Calculated properties

formula & case & functional & remark & result \\
\hline
vacuum-separated ZrO2 (100) slab containing 8 cation planes and constructed from the tetragonal structure (space group P42/nmc) & planes indexed using lattice constants 3.6, 3.6, 5.2 Å, surface oxygen replaced by NH, 3 on each face of the 37 Å² cell & one-shot HSE06 on r²SCAN+rVV10 orbitals and geometries & not checked against measurements & energy of the crystal that it was cut from relative to the bulk monoclinic (P21/c) phase 96.6 meV per cation \\
SiOCH model surface of methylated a-SiO2 (2.8 Si-CH3/nm², 1.4 OH/nm²) & reaction O-H* + MoO2Cl2 → O-MoO2Cl* + HCl at a full inhibitor layer of acetylacetone (enol) (bound by Hacac + OH* → C5H7O2* + H2O; 0.7 per nm²), 10 Pa gas pressure, 1.45 nm² cell & transition-state theory on HSE06-D3(BJ)//r²SCAN+rVV10 & not checked against measurements; one patch of a glass that a learned potential made; the slab may have a lower form; with estimated vibrations & Arrhenius activation energy of the reaction from the adsorbed state (400 °C) 2.00 eV; log10 of the rate constant of the reaction from the adsorbed state in s⁻¹ (400 °C) -2.6; log10 of the reverse rate constant in s⁻¹ (400 °C) 4.3; log10 of the rate constant of desorption of the gaseous product in s⁻¹ (400 °C) 12.8; log10 of the reaction probability per collision (400 °C) -15.1 \\
nucleophilic cleavage of the Si–Cl bond in Si(SiH3)3–Cl (a cluster model for Si following a halogen etch) by the F⁻ anion in aqueous media & no further explicit waters, etchant at 1 mol/L, direct path with no adduct & ωB97M-V/SMD//B3LYP-D4 & this method missed its lab check; with so few waters the separated reactants lie too high, so the etchant seems too reactive & Gibbs energy of the reactant complex relative to the separated reactants (25 °C) 16.4 kJ/mol; Gibbs energy of the product complex relative to the separated reactants (25 °C) -107.4 kJ/mol \\
N_O in amorphous In-Ga-Zn-O (In:Ga:Zn = 1:2:1) & where the host O had bonds of 1.99, 2.16, 2.18 and 2.23 Å to Zn, In, Ga and In, respectively & HISS & a learned potential made the glass; not checked against measurements, and a related check on crystals missed; one site in one model & transition level below conduction band (+1/-1) 1.81 eV; transition level above valence band (+1/-1) 1.81 eV \\